InGaZnO4 in a low-density amorphous state at 4.75 g/cm³, In atom (bonded to 5 O and 1 H; to 6 O without the defect; 1.84 Å from the defect) at an O vacancy holding one H (charge -1; as H on metal; the missing O was bonded to 2 In and 1 Zn; nearest metals Zn at 1.8 Å, In at 2.3 Å, In at 2.3 Å, Ga at 3.2 Å and Ga at 3.7 Å) by DFT (r2SCAN) (remark: such values missed their lab check, which had only other elements; a learned potential made the glass; metals trap two of the electrons, and in HSE06 such forms are almost never as stable as charge +1) -> ¹¹⁵In nuclear quadrupole coupling constant (C_Q) 323 MHz, electric-field-gradient (EFG) asymmetry η 0.80